DFT results

substitutional Sb on Si sites at the (101) twin boundary of C54-TiSi2, 1 solute atom per 0.80 nm², axes chosen with a < b < c by RPBE (remark: not checked against measurements) → change in Griffith work of interfacial separation per solute atom (Rice-Wang, negative if embrittling), solute kept at the site where cleavage finds it -1.78 eV
Cl-decorated •Si≡Si_3 center in the near-interface region of a HfO2/Si(001) stack, distance from interface 2 0.7 Å, within Si, underside (001) face adjoining HfO2 by HISS (remark: one site in one model; the site was built around H, so may be tight; a lower structure may be missing; the passivant also bonds to other atoms; not checked against measurements) → E_bind of Cl (isolated-atom reference, positive = stable against loss of the atom), same charge 0 with and without the atom 4.24 eV, dissociation energy to release a free Cl atom with the Fermi level at the VBM of Si (positive if bound) 4.20 eV, Cl detachment energy to a free atom (electron chemical potential at Si midgap, positive if bound) 3.84 eV, E_b vs. free Cl atom (E_F = E_C of Si, positive if bound) 3.13 eV
gaseous MoCl3(PMe3)⁻, quintet, anion of: trichloro(trimethylphosphine)molybdenum by ωB97X-D3(BJ) → zero point energy (ZPE) 3.222 eV
F⁻ production by DEA to gas-phase PFBr2 with PBr2 as the neutral fragment by r²SCAN-D4//ωB97X-D3(BJ) (remark: not checked against measurements) → reaction threshold energy from thermochemistry at 0 K 1.52 eV
P adatom overlayer on Si-terminated MoSi2(112) (tetragonal phase), 1.24 nm² surface supercell by rev-vdW-DF2 (remark: the surface itself rearranges; lies above a mixture of thinner and denser layers in rev-vdW-DF2; may be far too high, as forms that rebuild the surface were set aside) → WF at 12.1 per nm² 4.89 eV, mean Bader charge per adsorbate at 12.1 per nm² -0.66 e
clean Mo(110) compared with amorphous TiO2 with an OH density of 4.1 nm⁻², initial uptake of bis(ethylbenzene)molybdenum with no inhibitor, precursor pressure of 10 Pa by transition-state theory on r²SCAN+rVV10 (no better than guessing on published processes) (remark: this method missed its lab check on sticking probabilities; first steps on ideal surfaces, not a film's selectivity; one patch of a glass that a learned potential made; this approach missed its lab check on selectivity; uptake on Mo(110) may be too high; uptake on TiO2 may be too low) → decadic logarithm of the uptake rate ratio r(Mo(110))/r(TiO2) at 150 °C 0.0
amorphous In-Ga mixed oxide with a molar In-to-Ga ratio of 1:1, O atom (bonded to 1 In and 2 Ga; to 2 In and 2 Ga without the defect; 3.54 Å from the defect) at an O vacancy holding two H (charge 0; as two H on metals; the missing O was bonded to 1 In and 2 Ga; nearest metals Ga at 1.8 Å, In at 2.1 Å, Ga at 2.9 Å, Ga at 3.0 Å and Ga at 3.3 Å) by r²SCAN (remark: such values missed their lab check; a learned potential made the glass; includes a lasting rearrangement of the glass) → ¹⁷O NMR quadrupolar coupling parameter C_Q 4.63 MHz, η_Q 0.69
gas-phase dissociation Al(O)Me → AlMe + O by CCSD(T)//ωB97X-D3(BJ) (remark: not checked against measurements) → bond cleavage energy at 0 K 5.20 eV
Ge-doped 4H-SiC (P6₃mc, 1.0×10²¹ cm⁻³, 2.08% of Si sites substituted), r2SCAN cell dimensions of the dopant-free crystal, periodic neutral dopants, h site 4-fold coordinated by C, local point group 3m, spin-orbit effects excluded by TASK on r²SCAN geometries (remark: not checked against measurements; another form is close in energy, and other methods may prefer it) → relative conduction band velocity at E_F assuming one electron per dopant (doped over undoped, with the dopant-array band-folding correction) 0.99, conduction-band unfolding weight at the nominal Fermi energy for one electron per impurity 99 %, Ge-projected weight of the conduction band at the E_F expected for one electron per dopant 1.2 %, projected weight of the undoped conduction band on the atom to be replaced, at the level one electron per dopant would reach 1.5 %
low-density amorphous InGaZnO4 (5.53 g/cm³), Ga atom (bonded to 4 O; 2.87 Å from the defect) at interstitial H (charge +1; as a hydroxyl; nearest metals Zn at 2.5 Å, In at 2.6 Å, In at 2.6 Å, In at 2.7 Å and Ga at 2.9 Å) by LAK on r²SCAN geometries (remark: such values missed their lab check; a learned potential made the glass) → C_Q(⁷¹Ga) 15.1 MHz
the antiphase boundary on (3 1 0) with displacement vector 1/2[1 -1 1] in CsCl-type RuAl by LAK + Landauer transport (remark: the same calculation in r2SCAN missed its lab check on pure metals' clean boundaries) → areal resistance 2.37 fΩ m², average reflection probability R 75.4 %, area-normalised Landauer conductance, G/A 0.3183 ×10¹⁵ S/m²
otherwise uncovered (2×1) Si(001) with SB steps in the rebonded configuration, reaction CH3* + H* → CH4(g) (recombinative desorption) at two neighbouring rebonded atoms at a step's foot (Si-CH3 and Si-H), surface cell area 4.73 nm² by r²SCAN+rVV10 (remark: this method missed its lab check on barriers; a structure isn't fully relaxed; its electronic state is in doubt; the steps were kept buckled, though a level form with spins is lower in some methods) → activation energy E_a 2.86 eV
NiCl2 (bulk) (space group R-3m), etch reaction NiCl2(s) + CH3SH(g) → NiCl(SCH3)(g) + HCl(g) by rev-vdW-DF2//r²SCAN+rVV10 (remark: only r2SCAN+rVV10 has a lab check's verdict) → net reaction energy per atom removed 2.23 eV
α-cristobalite SiO2(101) slab with a surface F density of 4.9 atoms/nm², Hf atom (bonded to 4 Cl, and to F of the surface) of intact adsorbed HfCl4, adsorbate coverage of 0.61 per nm² by HSE06 ΔSCF on r²SCAN+rVV10 geometries (remark: not checked against measurements; less sure for a transition metal in a compound) → XPS chemical shift of Hf 4f7/2 vs. Hf bonded to 4 Cl in HfCl4(g) -0.58 eV
wurtzite GaN with Mg on 4.17% of the cation sites and Ta on 2.08% of the cation sites, stress-free, one quasi-random Ga45Mg2TaN48 cell by HSE (remark: not checked against measurements) → clamped static relative permittivity perpendicular to the c axis 9.45, clamped static relative permittivity along the c axis 10.64
Mo(110) with one threefold-site O atom per two top-layer Mo atoms (2×1 periodicity), surface Mo atom (bonded to 2 O and 10 Mo, and to O of the adsorbate; 1.1 Å below the adsorbate-free surface's top heavy atom) beside intact adsorbed W(CO)6, adsorbate coverage of 0.89 per nm² by RPBE ΔSCF on r²SCAN+rVV10 geometries (remark: its lab check passed, but had no case like this; at best metastable, as a reacted form is lower) → binding energy E_b of the molybdenum 3d5/2 level with respect to the Fermi energy after calibration to one experimental line 228.25 eV, molybdenum 3d5/2 core-electron binding energy shift (ΔCEBE) from the same level in the substrate 0.35 eV
amorphous multicomponent oxide with In, Ga and Zn cations in a mole ratio of 3:1:2, O atom (bonded to 1 In, 2 Ga and 1 Zn; to 2 In and 2 Zn without the defect; 2.40 Å from the defect) at interstitial H (charge -1; as H on metal; nearest metals Zn at 1.8 Å, In at 1.9 Å, Zn at 2.5 Å, In at 2.7 Å and Ga at 3.3 Å) by r²SCAN (remark: such values missed their lab check; a learned potential made the glass; usually not the lowest form at this charge; includes a lasting rearrangement of the glass; the sign means little, as η is near 1) → ¹⁷O NMR quadrupolar coupling parameter C_Q -1.64 MHz, η_Q 0.97
P21/c monoclinic Hf0.5Zr0.5O2 with cation-site La (3.12%) and anion-site F (1.56%), fully relaxed, single Zr16Hf15LaO63F SQS by GGA-PBEsol (remark: not checked against measurements) → mean electronic dielectric constant 5.10
gas-phase reaction Al(MeCp)3 → Al(MeCp)2 + MeCp by a collision-limit estimate on CCSD(T)//PBE0-D3(BJ) (remark: not checked against measurements) → log10 of an upper bound on the high-pressure rate constant in s⁻¹ at 200 °C -8.5, log10 of an upper bound on the high-pressure rate constant in s⁻¹ at 300 °C -3.4, log10 of an upper bound on the high-pressure rate constant in s⁻¹ at 400 °C 0.3
amorphous In-Ga mixed oxide with a molar In-to-Ga ratio of 1:5, Ga atom (with a share of the trapped electrons; neighbours O at 1.85, 1.86 and 1.87 Å; nearest metal In at 2.48 Å; 4.38 Å from the defect) at interstitial H (charge -1; as a hydroxyl; nearest metals Ga at 2.3 Å, Ga at 2.4 Å, In at 2.6 Å, Ga at 2.8 Å and Ga at 3.0 Å) by r²SCAN (remark: such values missed their lab check; a learned potential made the glass; metals trap two of the electrons, and in HSE06 such forms are almost never as stable as charge +1; the sign means little, as η is near 1) → C_Q(⁷¹Ga) 18.7 MHz, η_Q 0.97
tetragonal LaPdSb2 (space group P4/nmm), structure optimized with r2SCAN by r²SCAN + Boltzmann transport with a constant mean free path (remark: not checked against measurements; without dispersion, so weakly bound layers or chains may lie too far apart) → three-axis-averaged transverse orbital Δρ/ρ(0) at Bℓ = 100 T nm (ℓ the mean free path) 3.5 %, three-axis-averaged transverse orbital Δρ/ρ(0) at Bℓ = 1000 T nm (ℓ the mean free path) 81 %, longitudinal Lorentz-force magnetoresistance Δρ/ρ_0 (three-axis mean, B × mean free path = 100 T nm) 1.6 %, longitudinal Lorentz-force magnetoresistance Δρ/ρ_0 (three-axis mean, B × mean free path = 1000 T nm) 22 %
rhombohedral tetraaluminium tricarbide by r²SCAN+rVV10//rev-vdW-DF2 (remark: not checked against measurements) → enthalpy of formation at 298 K (harmonic approximation) -0.242 eV atom⁻¹
otherwise clean GaAs(001) with the β2(2×4) reconstruction, reaction AsH2* + H* → AsH* + H2(g) (elimination from an adsorbed fragment; the group's H leaves with the other site's H) at a threefold atom at the trench's edge and the dimer atom that it bears (Ga-AsH2 and As-H), surface cell area 2.55 nm² by rev-vdW-DF2//r²SCAN+rVV10 (remark: not checked against measurements; the path's product lies well above the lowest) → reaction energy including product desorption 1.56 eV, energy of reaction to the adsorbed products (desorption not included) 1.52 eV, ΔE_des of the gaseous product 0.05 eV
interstitial C near the interface of SiO2 on 4H-SiC(1-100), 0.1 Å into the amorphous SiO2 from interface 1, bonded to 1 C + 1 O + 1 Si at charge +2, bonded to 1 C + 3 Si at charge -2 by HISS (remark: one site in one model; a metastable level in HSE06; includes a wider rearrangement of the stack; the same calculation in HSE06 missed its lab check) → thermodynamic transition level ε(+1/0) relative to the 4H-SiC valence band maximum 1.22 eV